aluminum atom replacing rhodium at the Σ3 [1$\bar{1}$0](111) symmetric tilt grain boundary in RhAl of CsCl type, interface area per antisite atom A = 0.61 nm²; r²SCAN (remark: not checked against measurements; the fracture surfaces are metastable); Rice-Wang change in the work of separation per antisite atom (negative if embrittling) (antisite atom at its most stable site on either fracture surface) -1.13 eV; change in the work of separation per area (antisite atom at its most stable site on either fracture surface) -0.29 J/m²